First-principles data

## sodium titanium(III) diphosphate (P2_1/c)
r2SCAN+U results
effective mass of holes at 7° to the c-axis: 10 m_e
hole mass along the b-axis: 16 m_e
m* of holes at 7° from the normal to (100): 29 m_e

## SrCo3(P2O7)2 (P2_1/c)
r2SCAN+U results
elastic stiffness constant C11: 153 GPa
elastic stiffness constant C12: 63.1 GPa
elastic stiffness constant C13: 72.8 GPa
elastic stiffness constant C22: 134 GPa
elastic stiffness constant C23: 69.5 GPa
elastic stiffness constant C33: 204 GPa

## Sm3AgSiS7 (P6_3)
r²SCAN results
B0: 74 GPa

## Zr4CoSi (P4/mcc)
r²SCAN results
volume-normalized absorption cross section of a small nanosphere in water (400–700 nm): 14 μm²/μm³
volume-normalized absorption cross section of a small nanosphere in water (700–1350 nm): 4.9 μm²/μm³